DFT results

HSE06 + spin-orbit coupling run on antifluorite Rb2O, n-type conduction finished: highest power factor over relaxation time (300 K) = 2.5 ×10¹⁰ W/(m K² s), highest power factor over relaxation time (600 K) = 7.0 ×10¹⁰ W/(m K² s), highest power factor over relaxation time (900 K) = 13 ×10¹⁰ W/(m K² s)
r2SCAN+U run on Mn2SrBaO6 in P6_3/mmc finished: nearest neighbours (Mn–O) = 1.90 Å, nearest neighbours (Ba–O) = 2.78 Å, nearest neighbours (Sr–O) = 2.79 Å
r2SCAN+U run on V2Ti4O9 in Cc finished: percent change of axes for 1 percent of volume (a) = 0.32, percent change of axes for 1 percent of volume (b) = 0.32, percent change of axes for 1 percent of volume (c) = 0.37
r2SCAN+U run on V3ZnO7 in P-1, 2p3/2 core orbital of zinc finished: binding energy from the valence band top = 1023.36 eV
r2SCAN + spin-orbit coupling run on VCu3TeS3 in R3m, n-type conduction (remark: The undoped crystal's own electrons and holes change the coefficient by 10 μV/K or more up to 10¹⁸ per cm³ at 600 K and up to 10¹⁹ at 900 K, and the second set's often at heavier doping and lower temperature too. Those values, of which some even have their sign reversed, hang on the gap, and on giving electrons and holes the same relaxation time. r2SCAN usually makes a gap too narrow. HSE06 gives these bands a gap of 1.56 eV) finished: highest power factor over relaxation time (300 K) = 15 ×10¹⁰ W/(m K² s), highest power factor over relaxation time (600 K) = 25 ×10¹⁰ W/(m K² s), highest power factor over relaxation time (900 K) = 30 ×10¹⁰ W/(m K² s)
r2SCAN + spin-orbit coupling run on ZnF2 in Pbcn, holes finished: Seebeck coefficient at 300 K (doping 1e+18 per cm³) = 852 μV/K, Seebeck coefficient at 300 K (doping 1e+19 per cm³) = 653 μV/K, Seebeck coefficient at 300 K (doping 1e+20 per cm³) = 456 μV/K, Seebeck coefficient at 300 K (doping 1e+21 per cm³) = 266 μV/K
r2SCAN+rVV10 run on NbCl4 in C2/m, temp. 300 K finished: median free path (heat carriers) = 12 nm, median speed (heat carriers) = 2.3 km/s, median lifetime (heat carriers) = 4.8 ps
r2SCAN meta-GGA run on SnMgF6 in R-3 finished: mean phonon frequency (Mg) = 343 cm-1, mean phonon frequency (Sn) = 225 cm-1, mean phonon frequency (F) = 312 cm-1
HSE06 + spin-orbit coupling run on BaTiAs2O8 in C2/m, hole carriers finished: Seebeck coefficient at 900 K (doping 1e+18 per cm³) = 807 μV/K, Seebeck coefficient at 900 K (doping 1e+19 per cm³) = 608 μV/K, Seebeck coefficient at 900 K (doping 1e+20 per cm³) = 410 μV/K, Seebeck coefficient at 900 K (doping 1e+21 per cm³) = 213 μV/K
HSE06 + spin-orbit coupling run on LuHCl in R-3m, holes finished: Seebeck coefficient at 900 K (doping 1e+18 per cm³) = -32 μV/K, Seebeck coefficient at 900 K (doping 1e+19 per cm³) = -31 μV/K, Seebeck coefficient at 900 K (doping 1e+20 per cm³) = -28 μV/K, Seebeck coefficient at 900 K (doping 1e+21 per cm³) = 15 μV/K
r2SCAN+rVV10 run on RbSmSe2 in R-3m, at 300 K finished: median free path (heat carriers) = 17 nm, median speed (heat carriers) = 1.7 km/s, median lifetime (heat carriers) = 10 ps
r2SCAN meta-GGA run on GaNiTi in P-62m (remark: has imaginary modes) finished: most imaginary phonon frequency = -44 cm-1, highest phonon frequency = 310 cm-1